Simulation summary

Al₅Ba₅Cd in P-6m2 was studied in r2SCAN, where its middle principal plasma frequency normalised by the highest equals 1, its solar absorptance of a flat surface equals 47 %, its T_vis (daylight, 10 nm thick film) equals 31 %, its localized surface plasmon resonance quality factor −ε1/ε2 at 800 nm equals 0.052, its optical reflectance for 800 nm light equals 55 % and its polarization-dependent reflectance difference (800 nm) equals 3 points.

The (11-21) face of Ca₃Fe₃O₁₄SbSi₂ in P321 was studied in r²SCAN+U+rVV10 (remark: may be polar), where its surface energy γ equals 1.30 J m-2.

O₄Sn₂Ti in P4₂/mbc (temperature: 300) was studied in r2SCAN, where its r2SCAN BTE lattice thermal conductivity along c at 300 K equals 5.68 W m⁻¹ K⁻¹.

B₂CoReW in Imm2 (spin-orbit: if heavy) was studied in the bands' velocities (r²SCAN, with PBEsol's spin-orbit correction), where its plasma frequency (r2SCAN, with any SOC correction) equals 3.39 eV.

MgSnF6 in R-3 (no spin) was studied in r2SCAN, where its enthalpy of formation equals -3.18 eV atom⁻¹.

Within r2SCAN, spinel MgO₄V₂ is found to have an enthalpy of formation of -2.77 eV atom⁻¹.

Ga₂Ir in Fm-3m was studied in r²SCAN+rVV10, where its enthalpy of formation equals -0.41 eV atom⁻¹.

Mg2C3 in C2/m was studied in r2SCAN, where its modulus of elasticity in shear equals 69 GPa and its modulus of elasticity in tension equals 172 GPa.